DFT results

r2SCAN meta-GGA run on Au (Fm-3m), Rh migration by the vacancy mechanism, on Au's site, paired with a vacancy of Au finished: Bader charge of Rh (in the lowest state) = 0.15 e, magnetic moment of Rh (in the lowest state) = 0 μB, relaxation volume (in the lowest state) = -10.5 Å³, shortest Rh-Au distance (in the lowest state) = 2.87 Å
r2SCAN meta-GGA run on N2TaTi (I4_1/amd), interstitial Mg diffusion, ordered phase of the alloy finished: Bader charge of Mg (in the lowest state) = 1.73 e, magnetic moment of Mg (in the lowest state) = 0 μB, relaxation volume (in the lowest state) = 22.3 Å³, shortest Mg-N distance (in the lowest state) = 2.13 Å
r2SCAN meta-GGA run on CdS (F-43m), pure shear stress on the (111) plane in the [1-10] direction finished: distance between the Cd-S neighbours that the load stretches most (at 17.5% shear strain) = 2.556 Å, distance between the Cd-S neighbours that the load stretches most (at 21% shear strain) = 2.560 Å, distance between the Cd-S neighbours that the load stretches most (at 24.5% shear strain) = 2.566 Å, distance between the Cd-S neighbours that the load stretches most (at 28% shear strain) = 2.572 Å, distance between the Cd-S neighbours that the load stretches most (at 31.5% shear strain) = 2.579 Å, distance between the Cd-S neighbours that the load stretches most (at 35% shear strain) = 2.587 Å
r²SCAN+rVV10//rev-vdW-DF2 run on the reaction CHC(C)NH2* → CHC(C)NH* + H* on Co/Si-terminated CoSi2(110) (remark: not checked against measurements) finished: reaction energy (each species adsorbed separately) = -0.58 eV
detailed balance with unit sticking on r²SCAN+rVV10//rev-vdW-DF2 run on Mo(CO)6(ads) on Mo5Si3(110) with Si termination (remark: the same calculation in rev-vdW-DF2 missed its lab check on binding energies) finished: log10 of the desorption rate constant in s⁻¹ (200 °C) = 12.4, log10 of the desorption rate constant in s⁻¹ (300 °C) = 13.0, log10 of the desorption rate constant in s⁻¹ (400 °C) = 13.4
PBEsol on HSE06 geometries run on α-quartz O2Si (P3_221), Li_{i}–N_{O}, -1 charge state, S = 1/2, symmetry close to C1 (remark: this charge is never the stable one) finished: net spin on all the Li atoms = 0.01 electrons, net spin on all the N atoms = 0.00 electrons, net spin on all the O atoms = 0.48 electrons, net spin on all the Si atoms = 0.51 electrons
B3LYP-D4/C-PCM with no outer waters run on [WO2(C7H4O3)(OH)2]²⁻ in aqueous solution, distorted octahedral, singlet, ligand bound by 1 carboxyl O and 1 phenolic O; ligand, in any protonation state: salicylate finished: O-H bond length of the most positive H = 0.969 Å, zero-point energy = 338.7 kJ/mol, coordination number of W = 6
r²SCAN+rVV10 on r²SCAN geometries run on H/Mo(110) at a coverage of 14.3 atoms/nm², recoil ejection of MoH from the surface, MoH kicked as a unit along the outward surface normal, shared ligands included, bound by 10 Mo-Mo, 2 Mo-H and 2 H-Mo bonds, Mo 1.08 Å below the topmost atom, 0.84 nm² supercell, T = 0 K (remark: the same calculation in r2SCAN missed its lab check on differences between elements' cohesive energies) finished: frozen-atom removal energy (to take neutral MoH far away with every atom frozen) = 8.94 eV
HSE06 on r²SCAN geometries run on amorphous In-Ga-Zn oxide (In:Ga:Zn = 2:1:2), Zn atom (bonded to 4 O at 1.91 to 2.00 Å) (the lower in coupling of 2 such), defect-free, quenched sample 5 (remark: such values missed their lab check; a learned potential made the glass) finished: quadrupole coupling C_Q of ⁶⁷Zn = -19.3 MHz
r2SCAN meta-GGA run on RhSi (Pnma), Ar_{i}, most stable configuration, Ar on the site of a displaced Si atom, 4 Rh and 3 Si neighboring Ar, host Si left off lattice positions finished: Bader charge of Ar = -0.13 e, Bader volume of Ar = 13.9 Å³
r2SCAN meta-GGA run on 4H-CSi, F_{i}–Si_{C}, C_h site, net magnetic moment 0 μB at q = +1 and 1 μB at q = 0, not the lowest-energy form but a metastable one at q = +1 (remark: one charge is never the lowest (negative U); one vibration describes it poorly; from an extrapolated curve; such values missed their lab check) finished: Huang Rhys factor (charge 0, from the geometry of charge +1) = 48
HSE06 on r²SCAN+rVV10 geometries run on (Be, Ge)-codoped GaN in the rocksalt structure (8.33% and 8.33% of cation sites, respectively), relaxed lattice parameters and positions (zero stress), one Ga40Be4Ge4N48 SQS, no configurational averaging (remark: not checked against measurements) finished: highest filled level relative to the wurtzite phase's (aligned at the anions) = -0.08 eV, lowest empty level relative to the wurtzite phase's (aligned at the anions) = -1.07 eV
HSE06 hybrid DFT run on cubic La2O3 (Ia-3), interstitial W (remark: a lower state may be missing; spin-orbit coupling matters here, and is left out; less sure for a partly filled d or f shell; r2SCAN misplaces the host's 4f levels; a charge may not be stable; the host's gap may be too narrow; this method missed its lab check) finished: transition level above valence band (+2/+1) = 3.51 eV, transition level below conduction band (+2/+1) = 1.43 eV
harmonic transition-state theory on rev-vdW-DF2 run on *SiHN(CH3)2 → *SiN(CH3)2 + *H on the Si/Ti-terminated Ti5Si3(0001) facet (remark: this method missed its lab check on barriers; the program warned about an electronic state; the barrier may be too low, as DFT didn't follow the whole path) finished: log10 of the forward rate constant in s⁻¹ (200 °C) = 6.5, log10 of the forward rate constant in s⁻¹ (300 °C) = 7.8, log10 of the forward rate constant in s⁻¹ (400 °C) = 8.6, log10 of the backward rate constant in s⁻¹ (300 °C, per site at unit coverages) = 1.7
r²SCAN+rVV10 run on β-Si3N4(10-10) termination carrying 4.5 NH2 + 4.5 NH per nm², surface N atom (bonded to 2 H and Si, and to Hf of the adsorbate; donating an H bond to N; level with the adsorbate-free surface's top heavy atom; one of 2 alike) beside intact adsorbed Hf(NMe2)4, 0.76 nm⁻² coverage finished: shortest bond length N-H = 1.02 Å, longest bond length N-H = 1.03 Å, bond length N-Si = 1.75 Å, bond length N-Hf (to the adsorbate) = 2.40 Å, hydrogen-bond length from H to its acceptor (donated to N) = 1.99 Å
B3LYP-D4/C-PCM run on TS3 for H2O-mediated Ge-Si bond rupture in Ge(SiH3)(OH)2-SiH3, a cluster representing SiGe, in aqueous solution, 4 further explicit waters, in pure water, associative path; at this point: H transfer finished: Ge-Si distance (bond to the leaving group) = 4.252 Å, magnitude of the imaginary frequency = 1057 cm-1